DFT results

LuNbO₄ (#115) by SevenNet-0 (machine-learned potential) -> formation energy from the elements -2.97 eV atom⁻¹
Ge₃C (#160) by DFT (r2SCAN) -> formation energy from the elements 0.56 eV atom⁻¹
WNbAl₆ (#12) by DFT (r2SCAN) (remark: doubtful: it includes the strain energy of another functional's geometry) -> formation energy from the elements -0.32 eV atom⁻¹
CoRu₃Si₄ (#6) by optB88-vdW (remark: doubtful: it includes the strain energy of another functional's geometry) -> formation energy from the elements -0.42 eV atom⁻¹
V₄GeSi₇ (#5) by DFT (PBEsol) -> formation energy from the elements -0.51 eV atom⁻¹
LaScAl₂O₆ (#123) by DFT (PBE) -> formation energy from the elements -3.08 eV atom⁻¹
VPt2Se4Te2 (C2/m) by PBE+D3(BJ) -> formation energy from the elements -0.35 eV atom⁻¹
Ga₄AlPAs₄ (#160) by SevenNet-0 (machine-learned potential) -> formation energy from the elements -0.39 eV atom⁻¹